With transition-state theory on optB88-vdW//r2SCAN+rVV10, we obtain for tetrakis(dimethylamido)hafnium adsorbed on a full inhibitor layer of aniline (bound by aniline → C6H6N* + ½ H2; 4.5 per nm²) on clean TiN(100) (slab cell with a surface area of 1.78 nm²) (remark: not checked against measurements; its electronic state is in doubt; with estimated vibrations) a log10 of the rate constant of molecular desorption in s⁻¹ (150 °C) of 10.1, a log10 of the rate constant of molecular desorption in s⁻¹ (250 °C) of 11.9 and a log10 of the rate constant of molecular desorption in s⁻¹ (350 °C) of 13.0.
With transition-state theory on optB88-vdW//r2SCAN+rVV10, we obtain for tetrakis(dimethylamido)hafnium adsorbed on a full inhibitor layer of benzotriazole (bound by benzotriazole + NH2* → C6H4N3* + NH3; 3.4 per nm²) on amorphous Si3N4 with 4.3 NH2 and 4.3 NH per nm² (1.16 nm² cell) (remark: not checked against measurements; one patch of a glass that a learned potential made; the slab has a lower form; with estimated vibrations) a log10 of the rate constant of molecular desorption in s⁻¹ (150 °C) of 9.1, a log10 of the rate constant of molecular desorption in s⁻¹ (250 °C) of 11.1 and a log10 of the rate constant of molecular desorption in s⁻¹ (350 °C) of 12.3.
With transition-state theory on optB88-vdW//r2SCAN+rVV10, we obtain for tetrakis(ethylmethylamido)hafnium adsorbed on a full inhibitor layer of acetic acid (bound by AcOH + OH* → C2H3O2* + H2O; 3.4 per nm²), less one molecule per cell, on a-SiO2 slab with 4.1 surface OH per nm² (slab cell with a surface area of 1.45 nm²) (remark: not checked against measurements; one patch of a glass that a learned potential made; the slab has a lower form; with estimated vibrations) a log10 of the rate constant of molecular desorption in s⁻¹ (150 °C) of 11.7.
Calculations on H2 adsorbed on Cu2O(100) with 5.6 bridging OH per nm² (a model of copper's native oxide), carrying the product of Mo(CO)6 → Mo(CO)5* + CO (slab cell with a surface area of 1.43 nm²) with transition-state theory on rev-vdW-DF2//r2SCAN+rVV10 (remark: not checked against measurements) yield a log10 of the rate constant of molecular desorption in s⁻¹ (150 °C) of 12.2, a log10 of the rate constant of molecular desorption in s⁻¹ (250 °C) of 12.2, a log10 of the rate constant of molecular desorption in s⁻¹ (350 °C) of 12.1 and a log10 of the rate constant of molecular desorption in s⁻¹ (450 °C) of 12.1.
With transition-state theory on rev-vdW-DF2//r2SCAN+rVV10, we obtain for tetraisopropoxohafnium adsorbed on a full inhibitor layer of butanethiol (bound by BuSH → C4H9S* + ½ H2; 6.1 per nm²), less one molecule per cell, on bare Cu(111) (1.48 nm² cell) (remark: not checked against measurements; with estimated vibrations) a log10 of the rate constant of molecular desorption in s⁻¹ (150 °C) of 12.1.
Calculations on tetrakis(dimethylamido)hafnium adsorbed on a full inhibitor layer of butylphosphonic acid (bound by BuPO3H2 → PC4H10O3* + H*; 3.8 per nm²), less one molecule per cell, on bare C54-TiSi2(001) (1.57 nm² cell) with transition-state theory on rev-vdW-DF2//r2SCAN+rVV10 (remark: not checked against measurements; the slab has a lower form; with estimated vibrations) yield a log10 of the rate constant of molecular desorption in s⁻¹ (150 °C) of 12.0.
Calculations on tetrakis(dimethylamido)hafnium adsorbed on a full inhibitor layer of ethanol (bound by EtOH + OH* → C2H5O* + H2O; 5.4 per nm²) on a-Al2O3 slab with 7.2 surface OH per nm² (slab cell with a surface area of 1.11 nm²) with transition-state theory on rev-vdW-DF2//r2SCAN+rVV10 (remark: not checked against measurements; one patch of a glass that a learned potential made; the slab has a lower form; with estimated vibrations) yield a log10 of the rate constant of molecular desorption in s⁻¹ (150 °C) of 12.3.
Calculations on PH3 adsorbed on (110)-oriented silicon terminated with one hydrogen per topmost surface atom (slab cell with a surface area of 1.25 nm²) with transition-state theory on r2SCAN+rVV10 (remark: not checked against measurements) yield a log10 of the rate constant of molecular desorption in s⁻¹ (450 °C) of 13.1.
With transition-state theory on optB88-vdW//r2SCAN+rVV10, we obtain for bis(tert-butylimido)bis(dimethylamido)molybdenum adsorbed on a full inhibitor layer of ethanol (bound by EtOH → C2H5O* + ½ H2; 5.9 per nm²) on clean Mo(110) surface (slab cell with a surface area of 1.54 nm²) (remark: not checked against measurements; with estimated vibrations) a log10 of the rate constant of molecular desorption in s⁻¹ (150 °C) of 9.3, a log10 of the rate constant of molecular desorption in s⁻¹ (250 °C) of 11.3 and a log10 of the rate constant of molecular desorption in s⁻¹ (350 °C) of 12.6.
With transition-state theory on optB88-vdW//r2SCAN+rVV10, we obtain for tricarbonyl(2,3-dimethylbutadiene)ruthenium adsorbed on a full inhibitor layer of (dimethylamino)trimethylsilane (bound by SiMe3(NMe2) → SiC5H14N* + ½ H2; 1.9 per nm²) on clean Ru(0001) surface (slab cell with a surface area of 1.57 nm²) (remark: not checked against measurements; it binds more strongly between the inhibitors; with estimated vibrations) a log10 of the rate constant of molecular desorption in s⁻¹ (150 °C) of 11.9.
Calculations on H2 adsorbed on amorphous HfO2 with 6.7 OH per nm², carrying the product of MoOCl4 → MoOCl3* + Cl* (1.19 nm² cell) with transition-state theory on HSE06-D3(BJ)//r2SCAN+rVV10 (remark: not checked against measurements; one patch of a glass that a learned potential made; the precursor's own reaction is doubtful; the reference surface relaxed to a lower form) yield a log10 of the rate constant of molecular desorption in s⁻¹ (150 °C) of 11.8, a log10 of the rate constant of molecular desorption in s⁻¹ (250 °C) of 11.7, a log10 of the rate constant of molecular desorption in s⁻¹ (350 °C) of 11.7 and a log10 of the rate constant of molecular desorption in s⁻¹ (450 °C) of 11.6.
Calculations on tricarbonyl(trimethylenemethane)ruthenium adsorbed on a full inhibitor layer of bis(dimethylamino)dimethylsilane (bound by SiMe2(NMe2)2 + H* → SiC4H12N* + C2H7N; 3.1 per nm²) on a-Ta2O5 slab with 4.7 surface OH per nm² (slab cell with a surface area of 1.27 nm²) with transition-state theory on optB88-vdW//r2SCAN+rVV10 (remark: not checked against measurements; one patch of a glass that a learned potential made; the slab has a lower form; with estimated vibrations) yield a log10 of the rate constant of molecular desorption in s⁻¹ (150 °C) of 12.0.